Calculated properties

According to PET-MAD-S 1.6 (machine-learned potential), the monoclinic copper(II) fluoride(010) surface (film 11.6 angstroms in thickness) has a surface formation energy of 0.8 J m⁻².

According to GGA-PBE, the (100) surface of Pb2Be2MgS5 in C2/m (6.4 Å film) has a valence band maximum below the vacuum level of 5.4 eV.

According to GGA-PBE, the w-boron nitride(10-10) surface (film 4.4 angstroms in thickness) has a surface formation energy of -0.4 J m⁻².

At the MACE-MPA-0 (machine-learned potential) level, a zinc-for-aluminum substitution (Zn_Al) (next to 8 Al and 4 Ga) in ordered Ga0.5Al0.5 in Pm, No. 6 (1/16 substitution) (remark: doubtful: it relaxed to a cell whose proportions differ from the given one's by over 8%) shows a substitution energy of 0.1 eV.

At the PET-OMat-S (machine-learned potential) level, Cs2InBiBr4Cl2 in I4/mmm, No. 139 shows a highest phonon frequency at q = 0 for the cell used in the calculation of 218.9 cm^-1.

According to GGA-PBEsol, a carbon-for-nitrogen substitution (C_N) (next to 2 In and 4 Sc) in ordered Sc0.5In0.5N in C2/m, No. 12 (1/16 substitution) (remark: doubtful: the moment doesn't fit the electron count, so bands are partly filled on this k-mesh) has a total spin magnetic moment of the cell of 0.652 μ_B and a largest local magnetic moment (spin contribution) of 0.194 μ_B.

According to PBE+D3(BJ), the neutral lithium interstitial (Li_i) in ordered InGa0.5Al0.5O3 in P-6m2, No. 187 (30-atom supercell, elemental reference states) (remark: doubtful: it includes the strain energy of another functional's geometry) has a formation enthalpy of 0.0 eV.

According to GGA-PBE, a neutral germanium vacancy (V_Ge) in MgZnGeO4 in I212121, No. 24 (28-atom supercell, elemental reference states) has a formation enthalpy of 11.0 eV.

According to GGA-PBEsol, a neutral oxygen vacancy (V_O) (site 8 of 8) in Cd3Al2SnO8 in Cm, No. 8 (28 atoms per supercell) has a maximum displacement of a host atom from its unrelaxed position of 0.337 Å.

At the r²SCAN level, the Hf3Ge2(100) surface in P4/mbm, No. 127 (film 3.5 angstroms in thickness) (remark: doubtful: it includes the strain energy of another functional's geometry) shows a surface formation energy of 2.3 J m⁻².

At the GGA-PBEsol level, Si7C in Cm shows a density of electronic states g(E) within roughly 0.4 eV on either side of the Fermi level of 0.122 states/eV per atom.

According to GGA-PBEsol, the neutral hydrogen interstitial (H_i) in spinel nickel germanate (28 atoms per supercell) has a total spin magnetic moment of the cell of 15 μ_B and a largest local magnetic moment (spin contribution) of 1.504 μ_B.

At the GGA-PBEsol level, the Al3PAs2(100) surface in I-4m2, No. 119 (film 9.9 angstroms in thickness) shows an electron affinity χ of 4.7 eV.

According to LDA, the γ-copper(I) bromide(110) surface in F-43m, No. 216 (film 6.1 angstroms in thickness) has a theoretical bandgap of 1.2 eV. Measurements on bulk CuBr (F-43m) find a band gap of 3.0 eV (approximate).

At the PBE+D4 level, CdMg4O5 in Cm shows an electron band mass of 0.31 mₑ.

According to GGA-PBEsol, ZrNbN2 in P4/mmm (remark: doubtful: it includes the strain energy of another functional's geometry) has an alloy formation enthalpy from the Fm-3m parent compounds ZrN and NbN of 5.034 meV per atom.

According to r²SCAN, ordered BeSe0.25S0.75 in P-43m, No. 215 has an ε_s of 7.

At the GGA-PBEsol level, a boron-for-carbon substitution (B_C) (site 3 of 5) in 15R-silicon carbide (1/20 substitution) shows a cell parameter a of 3.086 Å, a lattice parameter c of 38.06 Å, a mean dopant–neighbour distance over the 4 closest atoms of 1.950 Å and a volume change per atom of 1.090 %.

At the PET-OMat-S (machine-learned potential) level, a neutral Al-on-Cu antisite (site 2 of 2) in Cu3Al in P4/mmm (32-atom cell, Cu-rich) shows a formation enthalpy of 0.7 eV.

According to r²SCAN, the TiVO4(100) surface in I-4m2, No. 119 (film 7.5 angstroms in thickness) has an electron affinity χ of 4.8 eV.

At the PET-OMat-S (machine-learned potential) level, the TaGeSi(010) surface in Fdd2, No. 43 (film 4.4 angstroms in thickness) shows a surface formation energy of 1.7 J m⁻².

At the PBE+D3(BJ) level, Cd substituting for Bi in demicheleite-(Br) (BiSBr) in Pnma (1 in 8) shows a total spin magnetic moment of the cell of 0.994 μ_B and a largest local magnetic moment (spin contribution) of 0.353 μ_B.

According to revPBE+D3(BJ), the B1 strontium sulfide(110) surface (film 16.9 angstroms in thickness) has an electron affinity χ of 1.9 eV.

According to GGA-PBE, an indium-for-magnesium substitution (In_Mg) (site 1 of 2) in ordered Mg0.8Cd0.2Ag in P4/mmm, No. 123 (with 25% indium) has a density of electronic states g(E) within roughly 0.4 eV on either side of the Fermi level of 0.267 states/eV per atom.